Computed values

Within harmonic transition-state theory on rev-vdW-DF2, the reaction C2H2* → 2 CH* on Si-terminated NiSi2(111) (remark: this method missed its lab check on barriers; a much lower path may exist) is found to have a log10(kf/s⁻¹) at 200 °C of -7.9, a log10(kf/s⁻¹) at 300 °C of -4.2, a log10(kf/s⁻¹) at 400 °C of -1.6, a log10 kb (s⁻¹ per site, unit coverages) at 300 °C of 5.2 and a log10 of the reaction probability per gas-surface collision at 300 °C of -5.3.
Within harmonic transition-state theory on rev-vdW-DF2, the Mo(110) surface reaction step MoO₂Br₂(s) + BH₂(s) → MoO₂Br(s) + BH₂Br(s), with (s) denoting an adsorbed surface species (remark: this method missed its lab check on barriers) is found to have a log10 of the forward rate coefficient in s⁻¹ per surface site at 200 °C, for unit coverages of the reactants of 1.4, a log10 of the forward rate coefficient in s⁻¹ per surface site at 300 °C, for unit coverages of the reactants of 3.4, a log10 of the forward rate coefficient in s⁻¹ per surface site at 400 °C, for unit coverages of the reactants of 4.8 and a log10 kb (s⁻¹ per site, unit coverages) at 300 °C of 11.2.
Within harmonic transition-state theory on r²SCAN+rVV10//rev-vdW-DF2, the reaction CH3F* → CH3* + F* on Al-terminated γ-TiAl(110) (remark: the same calculation in rev-vdW-DF2 missed its lab check on barriers; the energy of spin polarization is rev-vdW-DF2's; the program warned about an electronic state; the slab's lower magnetic state isn't used) is found to have a log10(kf/s⁻¹) at 200 °C of 6.7, a log10(kf/s⁻¹) at 300 °C of 7.8, a log10(kf/s⁻¹) at 400 °C of 8.6, a log10 kb (s⁻¹ per site, unit coverages) at 300 °C of -7.6 and a log10 of the reaction probability per gas-surface collision at 300 °C of -4.2.
Within harmonic transition-state theory on r²SCAN+rVV10//rev-vdW-DF2, the reaction Ta((CH3)3CN)(N(CH3)2)3* → Ta((CH3)3CN)(CH3NCH2)(N(CH3)2)2* + H* on Al-terminated Al3Ta(110) (remark: the same calculation in rev-vdW-DF2 missed its lab check on barriers; the barrier may be too low, as DFT didn't follow the whole path) is found to have a log10(kf/s⁻¹) at 200 °C of -0.5, a log10(kf/s⁻¹) at 300 °C of 1.8, a log10(kf/s⁻¹) at 400 °C of 3.4, a log10 kb (s⁻¹ per site, unit coverages) at 300 °C of 1.7 and a log10 of the reaction probability per gas-surface collision at 300 °C of 0.0.
Within harmonic transition-state theory on RPBE//rev-vdW-DF2, decomposition of adsorbed CHCHC to adsorbed CHC and adsorbed CH on the Ru(101̄1) surface is found to have a log10(kf/s⁻¹) at 200 °C of 7.4, a log10(kf/s⁻¹) at 300 °C of 8.4, a log10(kf/s⁻¹) at 400 °C of 9.1 and a log10 kb (s⁻¹ per site, unit coverages) at 300 °C of 2.0.
Within harmonic transition-state theory on r²SCAN+rVV10//rev-vdW-DF2, the ε-TaN(101̄1) surface reaction Ta(NH₂)Cl₃(ad) + H(ad) → Ta(NH₂)Cl₂(ad) + HCl(ad) (N termination) (remark: the same calculation in rev-vdW-DF2 missed its lab check on barriers; the saddle is mainly another motion than the bond's breaking; a reactant or product has no intact minimum) is found to have a log10 of the forward rate coefficient in s⁻¹ per surface site at 200 °C, for unit coverages of the reactants of -22.4, a log10 of the forward rate coefficient in s⁻¹ per surface site at 300 °C, for unit coverages of the reactants of -16.3 and a log10 of the forward rate coefficient in s⁻¹ per surface site at 400 °C, for unit coverages of the reactants of -11.9.
iodine transfer from adsorbed SiFI₂ to the Si-terminated (101̄1) surface of hexagonal MoSi₂ to form adsorbed SiFI was studied in harmonic transition-state theory on rev-vdW-DF2 (remark: this method missed its lab check on barriers; an adsorbate has partly split; the surface itself rearranges), where its log10(kf/s⁻¹) at 200 °C equals 10.5, its log10(kf/s⁻¹) at 300 °C equals 10.8 and its log10(kf/s⁻¹) at 400 °C equals 11.0.
the reaction CCHCHCCHC* → CHCCHCHC* + C* on Rh(111) precovered with 4.0 N per nm² (1.01 nm² cell) was studied in harmonic transition-state theory on optB88-vdW//rev-vdW-DF2 (remark: the same calculation in rev-vdW-DF2 missed its lab check on clean surfaces' barriers; the layer rearranges into a higher form than its reference, and a lower one may exist), where its log10(kf/s⁻¹) at 200 °C equals -0.7, its log10(kf/s⁻¹) at 300 °C equals 1.9, its log10(kf/s⁻¹) at 400 °C equals 3.6 and its log10 kb (s⁻¹ per site, unit coverages) at 300 °C equals 2.6.
Within harmonic transition-state theory on rev-vdW-DF2, the loss of the N(CH₃)₂ ligand from Al(N(CH₃)₂)(C₂H₅)* to form Al(C₂H₅)* and N(CH₃)₂* on the Al-terminated (110) surface of Al₃Ti (remark: this method missed its lab check on barriers) is found to have a log10(kf/s⁻¹) at 200 °C of 5.4, a log10(kf/s⁻¹) at 300 °C of 6.9, a log10(kf/s⁻¹) at 400 °C of 7.9 and a log10 kb (s⁻¹ per site, unit coverages) at 300 °C of 8.3.
Within harmonic transition-state theory on rev-vdW-DF2, surface decomposition of SiBr₃Cl* to SiBr₃* + Cl* on the Si termination of tetragonal-phase WSi₂(112) (remark: this method missed its lab check on barriers) is found to have a log10(kf/s⁻¹) at 200 °C of 7.2, a log10(kf/s⁻¹) at 300 °C of 8.3, a log10(kf/s⁻¹) at 400 °C of 9.1, a log10 kb (s⁻¹ per site, unit coverages) at 300 °C of -6.0 and a log10 of the reaction probability per gas-surface collision at 300 °C of -4.5.
the reaction Ir(C2H4)2(Cp)* → Ir(cyclo[CCHCHCHCH])(C2H4)2* + H* on Ir(211) was studied in harmonic transition-state theory on r²SCAN+rVV10//rev-vdW-DF2 (remark: the same calculation in rev-vdW-DF2 missed its lab check on barriers; it probably has a faster way to split; no saddle was found on the path), where its log10(kf/s⁻¹) at 200 °C equals 8.7, its log10(kf/s⁻¹) at 300 °C equals 9.6, its log10(kf/s⁻¹) at 400 °C equals 10.3, its log10 kb (s⁻¹ per site, unit coverages) at 300 °C equals -12.4 and its log10 of the reaction probability per gas-surface collision at 300 °C equals 0.0.
Within harmonic transition-state theory on RPBE//rev-vdW-DF2, the reaction SiHF* → SiF* + H* on Si/Ti-terminated Ti5Si3(0001) (remark: the program warned about an electronic state; the barrier may be too low, as DFT didn't follow the whole path) is found to have a log10(kf/s⁻¹) at 200 °C of 4.6, a log10(kf/s⁻¹) at 300 °C of 6.1 and a log10(kf/s⁻¹) at 400 °C of 7.1.
the surface reaction CH₃CH(CH₃)CH₃_ads → CH₃CH(CH₂)CH₃_ads + H_ads on NiAl(110), Al/Ni termination was studied in harmonic transition-state theory on r²SCAN+rVV10//rev-vdW-DF2 (remark: the same calculation in rev-vdW-DF2 missed its lab check on barriers), where its log10(kf/s⁻¹) at 200 °C equals -0.6, its log10(kf/s⁻¹) at 300 °C equals 1.7, its log10(kf/s⁻¹) at 400 °C equals 3.3, its log10 kb (s⁻¹ per site, unit coverages) at 300 °C equals 6.4 and its log10 of the reaction probability per gas-surface collision at 300 °C equals -10.4.
the reaction Ni(dmap)* → Ni* + dmap* on Ni/Si-terminated NiSi(111) (dmap: 1-dimethylamino-2-propoxide) was studied in harmonic transition-state theory on RPBE//rev-vdW-DF2, where its log10(kf/s⁻¹) at 200 °C equals 1.5, its log10(kf/s⁻¹) at 300 °C equals 3.6, its log10(kf/s⁻¹) at 400 °C equals 5.0 and its log10 kb (s⁻¹ per site, unit coverages) at 300 °C equals 7.5.
Within harmonic transition-state theory on r²SCAN+rVV10//rev-vdW-DF2, the reaction SiClCH3* → SiCH3* + Cl* on Co(0001) (remark: the same calculation in rev-vdW-DF2 missed its lab check on barriers) is found to have a log10(kf/s⁻¹) at 200 °C of 11.5, a log10(kf/s⁻¹) at 300 °C of 11.6, a log10(kf/s⁻¹) at 400 °C of 11.7 and a log10 kb (s⁻¹ per site, unit coverages) at 300 °C of 7.0.
the surface reaction AlFI₃_ads → AlFI₂_ads + I_ads on IrAl(110), Al/Ir termination was studied in harmonic transition-state theory on RPBE//rev-vdW-DF2 (remark: a bond is so stretched that an adsorbate may be little more than its pieces; the saddle has no imaginary mode on a rigid slab; the barrier may be too low, as DFT didn't follow the whole path), where its log10(kf/s⁻¹) at 200 °C equals 12.0, its log10(kf/s⁻¹) at 300 °C equals 12.0 and its log10(kf/s⁻¹) at 400 °C equals 12.1.